Calculated properties

When Os$_3$As$_2$ (P$\bar{3}$m1, No. 164) (sheared by +4.5% between the [0001] and [11$\bar{2}$0] axes) is calculated with rev-vdW-DF2, the calculated E$_g$ is 0.00 eV.